Crystal, Symmetry, System, Functional, Remark, Electron effective mass [electron masses]
BaCa3Se4, P4/mmm, -, DFT-LDA, -, 0.36
orthorhombic HgAg₂SiS₂Se₂, Fmm2, -, r2SCAN meta-GGA, -, 0.13
rhombohedral In₅P₂As₃, R3m, -, r2SCAN+rVV10, -, 0.03
rhombohedral TaNa₃SSe₃, R3m, -, DFT (PBEsol), -, 2.13
TiSHI, R3m, -, TASK, -, 1.29
orthorhombic In₄TlI₅, Immm, -, r2SCAN meta-GGA, doubtful, 0.29
cubic TaAlBa₂O₆, Fm3̄m, -, OFR2, -, 0.89
monoclinic HgCdSr₄As₄, Cm, -, SG4, doubtful: the gap is so narrow that the bands may be inverted, 0.06
orthorhombic AlGa₄P₅, Imm2, -, DFT-LDA, doubtful, 0.33
tetragonal HgCaF₄, P4/mmm, superlattice period 1 + 1, DFT (PBEsol), -, 0.48
tetragonal GaInLi₂S₄, I4̄, -, HLE17, -, 0.59
triclinic Pb₃SnBa₂O₆, P1, -, DFT (PBEsol), doubtful, 0.70